Simulation summary

Bi<sub>2</sub>AlIn in Pmmn by DFT-HSE06 → heat of formation 0.10 eV/atom
NbNi2 in Cmcm by BEEF-vdW (remark: doubtful: it includes the strain energy of another functional's geometry) → heat of formation -0.24 eV/atom
Pb<sub>2</sub>Ge<sub>2</sub>S<sub>3</sub>Se in R-3m by rev-vdW-DF2 (remark: doubtful: it includes the strain energy of another functional's geometry) → heat of formation -0.49 eV/atom
Nb<sub>4</sub>Te<sub>5</sub>S<sub>3</sub> in Cm by r2SCAN+D3(BJ) → heat of formation -0.78 eV/atom
IrRh<sub>2</sub>V in Ama2 by PET-OMat-S (machine-learned potential) → heat of formation -0.44 eV/atom
Pt2Pd3 in I4/mmm by DFT-r2SCAN → heat of formation -0.03 eV/atom
Sn<sub>2</sub>Ga<sub>2</sub>Zn<sub>2</sub>Sb<sub>5</sub>As in C2 by DFT-HSE06 → heat of formation -0.14 eV/atom
InCoNiSc in F-43m by DFT (LDA) (remark: doubtful) → heat of formation -0.41 eV/atom
WNb<sub>2</sub>Si<sub>6</sub> in C222 by DFT-r2SCAN → heat of formation -0.44 eV/atom
Zn<sub>5</sub>BeSe<sub>6</sub> in P3m1 by DFT-r2SCAN → heat of formation -0.83 eV/atom
Al<sub>2</sub>In<sub>2</sub>PSb<sub>3</sub> in P-4m2 by r2SCAN+SOC → heat of formation -0.27 eV/atom
AlIn<sub>3</sub>N<sub>3</sub>P in P3m1 by SOGGA → heat of formation -0.16 eV/atom
BiCd<sub>2</sub>NaKAs in Imm2 by DFT-r2SCAN → heat of formation -0.42 eV/atom
Sn<sub>2</sub>Be<sub>2</sub>P<sub>3</sub>As in C2 by DFT-PBEsol → heat of formation -0.21 eV/atom
FeW<sub>3</sub> in Cmmm by DFT (LDA) (remark: doubtful: it includes the strain energy of another functional's geometry) → heat of formation 0.11 eV/atom
W<sub>2</sub>C in R-3m by GAM → heat of formation 0.31 eV/atom; vs lab value: W2C (phase not stated): formation enthalpy = -6.3 kcal/mol, or -0.0911 eV/atom (298 K, combustion calorimetry)
TiHf<sub>3</sub>C<sub>2</sub>Ge<sub>2</sub> in P3m1 by rev-vdW-DF2 (remark: doubtful: it includes the strain energy of another functional's geometry) → heat of formation -0.90 eV/atom
NbW<sub>3</sub>C<sub>4</sub> in Cmm2 by DFT-r2SCAN → heat of formation -0.23 eV/atom
VNbHfN<sub>3</sub> in Cm by DFT-PBEsol → heat of formation -1.32 eV/atom
Ti<sub>6</sub>Zr<sub>3</sub>CN<sub>2</sub> in C2/m by DFT-PBEsol → heat of formation -0.89 eV/atom
PdAgTi<sub>4</sub>Zr<sub>6</sub> in I4/mmm by DFT-r2SCAN → heat of formation -0.09 eV/atom
AgIn4AlSe8 in P-42m by SevenNet-l3i5 (machine-learned potential) → heat of formation -0.56 eV/atom
GaHf<sub>2</sub>C in R-3m by DFT-HSE06 → heat of formation -0.84 eV/atom
Ga<sub>2</sub>Fe<sub>6</sub>C in P4/mmm by DFT-HSE06 → heat of formation 0.01 eV/atom
ZnCuMgSr in R3m by BEEF-vdW → heat of formation -0.15 eV/atom
Sr5Te3SSe in Cm by DFT-HSE06 → heat of formation -2.06 eV/atom
TaTiSi in P4/nmm by DFT (LDA) (remark: doubtful: it includes the strain energy of another functional's geometry) → heat of formation -0.54 eV/atom
ZnV<sub>6</sub>Sb in Pm-3 by r2SCAN+SOC → heat of formation -0.08 eV/atom
GdLi<sub>3</sub>As<sub>2</sub> in P-3m1 by DFT-HSE06 → heat of formation -1.13 eV/atom
ZnAg<sub>2</sub>SiS<sub>2</sub>Se<sub>2</sub> in C2 by DFT-HSE06 → heat of formation -0.53 eV/atom
Sn<sub>2</sub>RuNiLa in I-4m2 by DFT-HSE06 → heat of formation -0.48 eV/atom
BiAg<sub>3</sub>S<sub>4</sub> in I-42m by SevenNet-0 (machine-learned potential) (remark: doubtful: it relaxed to a cell whose proportions differ from the given one's by over 8%) → heat of formation -0.03 eV/atom